DFT results

At the HSE06+D3 level, trigonal H2As2ZrO6 (space group P-3m1) (constrained to the H2P2ZrO6 lattice) (remark: without LO-TO splitting) shows a highest zone-center phonon frequency of 2368 cm⁻¹.
At the AM05 level, monoclinic Sr2HgO2Cl2 (space group C2/m) (remark: doubtful) shows a hole mass (harmonic mean over directions) of 3.078 m_e.
At the PET-OMAD-S (machine-learned potential) level, orthorhombic titanium oxide (TiO2) (space group Pna21) (uniaxial ε_[010] = +2%, ε⊥ = 0) shows an energy relative to the unstrained cell of 3.233 meV/atom and a uniaxial stress, positive in tension of 2.132 GPa.
According to HISS, orthorhombic Ga2BP3 (space group Imm2) has a calculated band gap of 1.85 eV.
According to DFT-LDA, Ba2BiTaO6 (space group C2/m) has a volume of 15.2 Å³ per atom.
According to GGA-PBEsol, RbK2InCl4 (space group P2/m) (-0.75% biaxial strain in the (001) plane) has an energy relative to the unstrained cell of 0.247 meV/atom and a mean in-plane stress, positive in tension of -0.168 GPa.
According to HSE, orthorhombic intermetallic Ti2PtCuAl4 (space group Amm2) has a calculated band gap of 0.00 eV.
According to HSE, tetragonal lithium barium indium antimonide (LiBaInSb2) (space group I-4m2) has a calculated band gap of 0.49 eV.
According to HSE, rhombohedral CdTl4P4S (space group R3m) (at 0.5 GPa) has a calculated band gap of 0.00 eV.
At the HISS level, tetragonal intermetallic AuZn (space group I41/amd) shows a calculated band gap of 0.00 eV. In experiments on AuZn (CsCl type, Pm-3m), the band gap is 0 eV (a metal, no gap).
According to DFT-LDA, orthorhombic lutetium tungsten oxide (LuWO4) (space group Cmmm) has a density of states within about 0.2 eV of the Fermi level of 0.482 states/eV per atom.
At the SevenNet-l3i5 (machine-learned potential) level, HfAgCu (space group I4mm) shows a shear modulus (Hill average) of 27.59 GPa, a Young's modulus (Hill average) of 76.71 GPa, an elastic constant C11 of 121.6 GPa, an elastic constant C12 of 113.7 GPa, an elastic constant C13 of 109.2 GPa and an elastic constant C33 of 146.6 GPa.
At the r²SCAN+D3(BJ) level, rhombohedral sodium thallium oxide (NaTlO) (space group R-3m) shows a formation energy of -1.10 eV per atom.
According to r²SCAN, tetragonal intermetallic TiPtAuZn (space group I-4m2) has a resistivity times mean free path, ρλ (along c) of 9.850 10⁻¹⁶ Ω m².
According to WC, zinc-blende HgTe ((001)-plane biaxial strain: +2.4%) has a lowest optical phonon at the zone centre (negative if imaginary) of 115.7 cm⁻¹.
According to r²SCAN, hexagonal Mo3AsP2 (space group P-62c) has a density of states within about 0.4 eV of the Fermi level of 0.406 states/eV per atom, a highest zone-centre vibration of the computed cell of 415.6 cm⁻¹ and an energy of mixing from MoP and MoAs in the P-6m2 structure of 19.72 meV/atom.